Computed values

formula & symmetry & theory & volume [Å3/atom] \\
\hline
DyPm2K3Te6 & C2/m, monoclinic & r²SCAN+rVV10 & 36 \\
VPd2Se4 & C2/m, monoclinic & r²SCAN & 19 \\
BiLiNa4O5 & C2/m, monoclinic & r²SCAN & 13 \\
Mg3Cs2H8 & C2/m, monoclinic & r²SCAN & 17 \\
Au2RbCs3As2 & Pm, monoclinic & r²SCAN+rVV10 & 35 \\
La4SiTe3 & P2/c, monoclinic & r²SCAN+rVV10 & 33 \\
GdOsIrSi2 & I-4m2 & r²SCAN & 17 \\
Ga3Pd12W & P4/mmm, tetragonal & r²SCAN & 15 \\
Zn2Sr3 & Immm, orthorhombic & r²SCAN & 37 \\
GaNb5Ta2 & I4/mmm, tetragonal & r²SCAN & 18 \\
C24H28O11S2 & C2, monoclinic & r²SCAN+rVV10 & 10 \\
AuNiY2C & P4/mmm, tetragonal & r²SCAN & 18 \\
RbPuC2O6 & C2/c, monoclinic & r²SCAN & 14 \\
Pt5BaSi2 & Immm, orthorhombic & r²SCAN & 18 \\
Sc4CI2Br3 & C2/m, monoclinic & r²SCAN+rVV10 & 24 \\
CrPd6Cu & P4/mmm & r²SCAN & 14 \\